Simulation summary

* cubic niobium-tin, Au_Nb defect, site fraction 1/24: r2SCAN-L (remark: doubtful: it includes the strain energy of another functional's geometry) substitution energy E_sub 0.08 eV
* La4AgGa in P4/mcc, Hf substituting for La, 1 in 16: vdW-DF3-opt2 (remark: doubtful: it includes the strain energy of another functional's geometry) substitution energy E_sub 0.92 eV
* Ir2Si in Pnma, Ru_Ir defect (site 1 of 2), site fraction 1/16: optB88-vdW (remark: doubtful: it includes the strain energy of another functional's geometry) substitution energy E_sub -0.09 eV
* Cu2SrO2 in I4_1/amd, Ag_Cu defect, site fraction 1/12: r2SCAN+SOC (remark: doubtful: it includes the strain energy of another functional's geometry) substitution energy E_sub 0.59 eV
* PtCu3 in Pm-3m, Cr substituting for Cu, 1 in 24: SevenNet-0 (machine-learned potential) substitution energy E_sub -0.09 eV
* In3CuIr2Mg3 in P-62m, Cd_Mg defect, site fraction 1/9: LDA (remark: doubtful: it includes the strain energy of another functional's geometry) substitution energy E_sub 0.73 eV
* iron distannide in Fmmm, Y_Sn defect (site 1 of 2), site fraction 1/24: r2SCAN+rVV10 (remark: doubtful: it includes the strain energy of another functional's geometry) substitution energy E_sub -1.11 eV
* Co2SrPAs in I4mm, Zn_Co defect, site fraction 1/10: r2SCAN (remark: doubtful) substitution energy E_sub 0.88 eV
* PtRhYSi2 in Cmme, Ca_Y defect, site fraction 1/6: r2SCAN substitution energy E_sub 0.82 eV
* ZnSrF4 in C2/c, K_Sr defect, site fraction 1/4: PBEsol substitution energy E_sub 6.65 eV
* 1T-vanadium disulfide, Sb_V defect, site fraction 1/9: LDA (remark: doubtful: it includes the strain energy of another functional's geometry) substitution energy E_sub 3.39 eV
* A15 IrV3 in Pm-3n, Sn_Ir defect, site fraction 1/8: r2SCAN substitution energy E_sub 2.32 eV
* MoWS2Te2 in R3m, Sb_Mo defect, site fraction 1/4: rVV10 substitution energy E_sub 3.50 eV
* In2Rh in P4/mmm, Pd_Rh defect, site fraction 1/8: PBEsol substitution energy E_sub 0.04 eV
* rhombohedral CuLaO3, Cl_O defect, site fraction 1/24: SevenNet-0 (machine-learned potential) substitution energy E_sub 1.47 eV
* ZnCaBaSb2 in Cmc2_1, Ge_Sb defect (8-fold site), site fraction 1/12: HSE06 (remark: doubtful: the run may have ended in a false, metastable or unconverged electronic or spin state) substitution energy E_sub 1.59 eV
* Y6Te3Se2 in C2/m, P_Se defect, site fraction 1/6: PET-OMat-S (machine-learned potential) substitution energy E_sub 0.01 eV
* RhMn3La2P4 in P-4m2, vanadium-for-manganese substitution (site 3 of 3), site fraction 1/9: PET-OMat-S (machine-learned potential) substitution energy E_sub -0.05 eV
* IrBa2O4 in I4/mmm, Ca_Ba defect, site fraction 1/10: BEEF-vdW (remark: doubtful: it includes the strain energy of another functional's geometry) substitution energy E_sub 0.25 eV
* Pt4Rh in R-3m, Pd_Pt defect (next to 12 Pt), site fraction 1/28: SCAN+rVV10 (remark: doubtful: it includes the strain energy of another functional's geometry) substitution energy E_sub -0.18 eV
* Pd3In7 in Im-3m, Ta substituting for In (7-fold site), 1 in 28: r2SCAN substitution energy E_sub 2.29 eV
* SnGeTe2, Sb_Te defect (5-fold site) in a sheet, site fraction 1/18: PBEsol substitution energy E_sub 0.76 eV
* titanium disulfide in I4_1/amd, Sb_Ti defect, site fraction 1/8: r2SCAN substitution energy E_sub 4.07 eV
* Hf3AlN in Cmcm, Si substituting for Al, 1 in 6: PBEsol substitution energy E_sub -0.99 eV